DFT results

| Formula | System | Theory | Remark | Result |
|---|---|---|---|---|
| hydroxylated rutile-SnO₂(110) carrying 4.7 terminal OH nm⁻² and 4.7 bridging OH nm⁻² | reaction O-InMe2* + H2O → O-InMe(OH)* + CH4 (co-reactant's ligand exchange; following O-H* + InMe3 → O-InMe2* + CH4; the grafted In is bonded to one O and one OH of the surface), 1.29 nm² simulation cell | transition-state theory on RPBE//r2SCAN+rVV10 | r2SCAN+rVV10 missed its lab check on barriers; a lower path may exist; sensitive to the slab's thickness | log10 of the rate of crossing the barrier in s⁻¹ (from the gas at 1 Torr, per free site, 100 °C) -9.3; log10 of the rate of crossing the barrier in s⁻¹ (from the gas at 1 Torr, per free site, 200 °C) -6.8; log10 of the rate of crossing the barrier in s⁻¹ (from the gas at 1 Torr, per free site, 300 °C) -5.1; log10 of the rate of crossing the barrier in s⁻¹ (from the gas at 1 Torr, per free site, 400 °C) -3.9; log10 of the rate constant of crossing the barrier in s⁻¹ (from the adsorbed state, 100 °C) -1.7; log10 of the rate constant of crossing the barrier in s⁻¹ (from the adsorbed state, 200 °C) 1.5 |
| clean p(2×2)-reconstructed Si(100) surface with asymmetric dimers compared with amorphous Al₂O₃ bearing 7.2 OH groups per nm² | initial uptake of AsH3 with no inhibitor, P_prec = 10 Pa | transition-state theory on optB88-vdW//r2SCAN+rVV10 (no better than guessing on published processes) | r2SCAN+rVV10 missed its lab check on sticking probabilities; first steps on ideal surfaces, not a film's selectivity; one patch of a glass that a learned potential made; the limits are for a further step that takes 1 s or no time; the slab has a lower form; this approach missed its lab check on selectivity; uptake on Al2O3 may be too low | lower limit of log10 of the uptake rate on bare Si over that on Al2O3 (400 °C) 8.6; lower limit of log10 of the uptake rate on bare Si over that on Al2O3 (500 °C) 5.8; lower limit of log10 of the uptake rate on bare Si over that on Al2O3 (600 °C) 3.6; upper limit of log10 of the uptake rate on bare Si over that on Al2O3 (400 °C) 15.6; upper limit of log10 of the uptake rate on bare Si over that on Al2O3 (500 °C) 16.3; upper limit of log10 of the uptake rate on bare Si over that on Al2O3 (600 °C) 16.0 |